Simulation summary

With HSE06 ΔSCF on r2SCAN+rVV10 geometries, we obtain for a surface Zn atom (bonded to 3 O, and to C of the adsorbate; 1.1 Å below the adsorbate-free surface's top heavy atom) beside intact adsorbed CO on hydroxylated (0001) slab of wurtzite ZnO (bridging OH: 5.6 nm⁻²) (adsorbate coverage of 0.92 per nm²) (remark: the slab has an unscreened polarization field; the slab's own field lowers the top's lines by roughly 0.2 eV against the substrate's; a bond of the surface opens) a core-level Zn 2p3/2 binding-energy shift (relative to the substrate's own line) of 0.09 eV.